Simulation summary

At the r²SCAN level, orthorhombic SrMg6Zn6 [Immm] shows a relative increase in electrical resistivity with temperature at 300 K of 0.36 % per K, a resistivity ρ at T = 77 K of 2.3 μΩ·cm, a 300 K resistivity of a 8 nm line along the most conductive of the three axes of 19 μΩ·cm, a current-weighted electron mean free path at 300 K of 11 nm, a Drude scattering time τ at 300 K of 13 fs and an electronic thermal conductivity LσT at 300 K (Wiedemann–Franz) of 55 W m⁻¹ K⁻¹.
At the r²SCAN level, tetragonal dysprosium nickel borocarbide [I4/mmm] shows a relative increase in electrical resistivity with temperature at 300 K of 0.41 % per K, a resistivity ρ at T = 77 K of 4.0 μΩ·cm, a 300 K resistivity of a 8 nm line along the most conductive of the three axes of 39 μΩ·cm, a current-weighted electron mean free path at 300 K of 3.7 nm, a Drude scattering time τ at 300 K of 6.6 fs and an electronic thermal conductivity LσT at 300 K (Wiedemann–Franz) of 23 W m⁻¹ K⁻¹.
At the r²SCAN level, tetragonal Ba4Nb3O10 [I4/mmm] shows a relative increase in electrical resistivity with temperature at 300 K of 0.48 % per K, a resistivity ρ at T = 77 K of 1.4 μΩ·cm, a 300 K resistivity of a 8 nm line along the most conductive of the three axes of 23 μΩ·cm, a current-weighted electron mean free path at 300 K of 11 nm, a Drude scattering time τ at 300 K of 20 fs and an electronic thermal conductivity LσT at 300 K (Wiedemann–Franz) of 36 W m⁻¹ K⁻¹.
According to r²SCAN, tetragonal MgZr4Rh [P4/mmm] has a relative increase in electrical resistivity with temperature at 300 K of 0.35 % per K, a resistivity ρ at T = 77 K of 8.2 μΩ·cm, a 300 K resistivity of a 8 nm line along the most conductive of the three axes of 48 μΩ·cm, a current-weighted electron mean free path at 300 K of 4.8 nm, a Drude scattering time τ at 300 K of 8.9 fs and an electronic thermal conductivity LσT at 300 K (Wiedemann–Franz) of 16 W m⁻¹ K⁻¹.
At the r²SCAN level, trigonal BaSrGa2Si2 [P-3m1] shows a relative increase in electrical resistivity with temperature at 300 K of 0.34 % per K, a resistivity ρ at T = 77 K of 29 μΩ·cm, a 300 K resistivity of a 8 nm line along the most conductive of the three axes of 110 μΩ·cm, a current-weighted electron mean free path at 300 K of 1.8 nm, a Drude scattering time τ at 300 K of 3.0 fs and an electronic thermal conductivity LσT at 300 K (Wiedemann–Franz) of 5.8 W m⁻¹ K⁻¹.
At the r²SCAN level, hexagonal titanium monoarsenide [P63/mmc] shows a relative increase in electrical resistivity with temperature at 300 K of 0.39 % per K, a resistivity ρ at T = 77 K of 4.0 μΩ·cm, a 300 K resistivity of a 8 nm line along the most conductive of the three axes of 54 μΩ·cm, a current-weighted electron mean free path at 300 K of 6.7 nm, a Drude scattering time τ at 300 K of 20 fs and an electronic thermal conductivity LσT at 300 K (Wiedemann–Franz) of 20 W m⁻¹ K⁻¹.
At the r²SCAN level, tetragonal BaNiSn3 [I4mm] shows a relative increase in electrical resistivity with temperature at 300 K of 0.35 % per K, a resistivity ρ at T = 77 K of 4.1 μΩ·cm, a 300 K resistivity of a 8 nm line along the most conductive of the three axes of 39 μΩ·cm, a current-weighted electron mean free path at 300 K of 10 nm, a Drude scattering time τ at 300 K of 13 fs and an electronic thermal conductivity LσT at 300 K (Wiedemann–Franz) of 35 W m⁻¹ K⁻¹.
At the PBEsol + SOC level, ZrTe3 [P21/m] shows a relative increase in electrical resistivity with temperature at 300 K of 0.35 % per K, a resistivity ρ at T = 77 K of 7.6 μΩ·cm, a 300 K resistivity of a 8 nm line along the most conductive of the three axes of 22 μΩ·cm, a current-weighted electron mean free path at 300 K of 7.5 nm, a Drude scattering time τ at 300 K of 8.9 fs and an electronic thermal conductivity LσT at 300 K (Wiedemann–Franz) of 18 W m⁻¹ K⁻¹.